| Crystal | Method | Remark | Effective gate work function φ_m,eff [eV] |
|---|---|---|---|
| largely disordered CaZr deposited on a-Al2O3 | r2SCAN | a learned potential made the glass; this method failed its lab check | 2.888 |
| V3Ru deposited on a-Al2O3 | r2SCAN | a learned potential made the glass; this method failed a lab check: effective work function on HfO₂ | 3.944 |
| largely disordered AlPt on amorphous HfO2 with 2 O/nm² between them | r2SCAN | a learned potential made the glass; this method failed its lab check | 3.998 |
| Tc3Mn deposited on a-HfO2 | r2SCAN | a learned potential made the glass; this method failed a lab check: effective work function on HfO₂ | 4.083 |
| crystalline AlMo deposited on a-ZrO2 | r2SCAN | a learned potential made the glass; this method failed its lab check | 3.748 |
| ReSi deposited on a-Al2O3 | r2SCAN | a learned potential made the glass; this method failed a lab check: effective work function on HfO₂ | 4.069 |
| crystalline Ca deposited on a-HfO2 | r2SCAN | a learned potential made the glass; this method failed its lab check | 3.321 |
| crystalline V3MoN4 deposited on a-Al2O3, with 2 O/nm² at the interface | r2SCAN | a learned potential made the glass; this method failed its lab check | 4.668 |